DFT results

compound; case; theory; remark; shortest Cl–Si bond length between adsorbate and surface [angstrom]
atomic Cl adsorbed on Si-terminated Mo3Si(110) precovered with 11.8 O per nm²; 1.35 nm² cell; rev-vdW-DF2; "the surface itself rearranges; the layer has a lower arrangement that the search missed"; 2.03
adsorbed atomic Cl on Si-terminated NbSi2(10-12) precovered with 13.7 × 10¹⁴ O atoms/cm²; 1.53 nm² cell; rev-vdW-DF2; "the surface itself rearranges; the layer rearranges into a lower form than its reference; the layer has a lower arrangement that the search missed; may include a further rebuilding of the surface"; 2.02
atomic Cl adsorbed on Si-terminated C54-TiSi2(111) precovered with 10.3 CH3 per nm²; 1.36 nm² cell; rev-vdW-DF2; "the surface itself rearranges; the layer rearranges into a higher form than its reference, and a lower one may exist; an adsorbed state may be short-lived; the layer has a lower arrangement that the search missed; may include a further rebuilding of the surface"; 2.25